Si(111):H (one H per top Si atom) plus 1.7 nm⁻² of extra H, recoil ejection of H from the surface, T = 0 K, cell area A = 1.15 nm², E_recoil = 3.591 eV, outward and ⊥ surface, outermost H bound to 1 surface Si, single trajectory by r²SCAN molecular dynamics -> force pulling the H back (at 2.18 fs) 2.90 eV/Å, force pulling the H back (at 5.09 fs) 2.30 eV/Å, force pulling the H back (at 9.58 fs) 0.71 eV/Å, force pulling the H back (at 14.97 fs) 0.33 eV/Å
the reaction 2 Ni(EtCp)2(g) + 3 Al(CH3)3(g) → Ni2Al3(s) + 4 cyclo[C(CHCH3)CHCHCHCH](g) + 5/4 C2H4(g) + 13/2 CH4(g) by rev-vdW-DF2 (remark: this method missed its lab check, putting depositions too far uphill) -> electronic reaction energy -3.34 eV, reaction free energy with each gas at 1 bar (200 °C) -7.07 eV, reaction free energy with each gas at 1 bar (300 °C) -7.80 eV, reaction free energy with each gas at 1 bar (400 °C) -8.51 eV
Os (space group P63/mmc, #194), bismuth diffusing by the vacancy mechanism, occupying the Os lattice site, associated with a missing Os atom by optB86b-vdW on r²SCAN geometries (remark: not checked against measurements) -> migration barrier (within the (001) plane) 3.40 eV, upper bound on the migration barrier (in all three dimensions) 3.52 eV, top of the highest hop in which the guest moves (above the lowest guest-vacancy pair) 0.85 eV, solute-vacancy binding energy (positive if they attract) 1.25 eV
amorphous Ga-Zn oxide (Ga:Zn = 1:2), Zn atom (bonded to 4 O at 1.88 to 2.21 Å), defect-free, quenched sample 5 by DFT (r2SCAN) (remark: such values missed their lab check; a learned potential made the glass) -> quadrupole coupling C_Q of ⁶⁷Zn 32.2 MHz, field-gradient asymmetry η 0.58
Al–N bond cleavage in AlF2(H2O)-NHAl(OH)2(H2O) (a cluster model of AlN) by F⁻ in aqueous solution, 3 extra explicit H2O, [etchant] = 1 M, incoming ligand coordinates to the metal first by ωB97M-V/SMD//B3LYP-D4 (remark: this method missed its lab check; includes the metal's uptake of water; the metal may hold too few waters; forms with a further bridge, which can be much lower, were left out) -> electronic energy of the reactant complex relative to the separated reactants -110.1 kJ/mol, electronic energy of the first transition state relative to the separated reactants (Al-F forms and 2 H transfers) -67.1 kJ/mol, electronic energy of the intermediate relative to the separated reactants (with the bond whole and a new group other than water on the metal) -131.9 kJ/mol, electronic energy of the second transition state relative to the separated reactants (Al-N breaks) -71.1 kJ/mol, electronic energy of the product complex relative to the separated reactants -152.7 kJ/mol
rutile TiO2, manganese at the titanium position, charge +1, spin 2, about C1 symmetry, nucleus: Ti with 6 O at 1.91 to 2.07 Å, 2.92 Å from the atom with the most spin, mean of 2 alike by PBEsol on HSE06 geometries (remark: a lower, rearranged state exists) -> net spin on the atom (in its Voronoi cell) 0.006 electrons
bromellite (BeO), boron at the beryllium position adjacent to boron at the beryllium position, q = -1, point group C1 by RPBE at r²SCAN's lattice -> bond length B-O (the shortest at the defect) 1.447 Å, mean distance from B to 2 O neighbours (for the defect's B with the longer distance to its nearest O) 1.516 Å
monoclinic HfO2, carbon at the oxygen position adjacent to tin at the hafnium position, O site in a shell of 4 Hf, mean radius 2.20 Å, charge states -1 and -2 with net moments of 1 μB and 0 μB respectively by HISS (remark: one charge is never the lowest (negative U); this method missed its lab check) -> transition level above valence band (-1/-2) 3.71 eV, transition level below conduction band (-1/-2) 2.86 eV